{"formula": "Zr5Pb3Sb", "sg": "P63/mcm", "case": "neutral Zr-on-Pb antisite, 36-atom cell, from the pure elements", "xc": "r2SCAN", "E_f [eV]": 1.8}
{"formula": "HfAg₈", "sg": "I4/mmm", "xc": "MACE-MPA-0 (machine-learned potential)", "atomic volume [Å³/atom]": 18}